DFT results

According to r2SCAN meta-GGA, Sc3C2 [R-3m] has a volume of 16.8 Å³ per atom.
According to PET-OMat-S (machine-learned potential), rhombohedral Cd6Se7Zn [R3m] has a volume of 29.0 Å³ per atom.